Simulation summary

Q: What does r2SCAN on HSE06 geometries give for a vacancy of O next to a vacancy of O in MgO (space group Fm-3m) (charge +1, spin 1/2, about D2h symmetry, nucleus: Mg with 5 O at 2.05 to 2.10 Å, 3.09 Å from the atom with the most spin, mean of 4 alike)?
A: The ²⁵Mg quadrupolar coupling constant CQ is 4.36 MHz and the N↑ − N↓ in the atom's Voronoi cell is 0.076 electrons.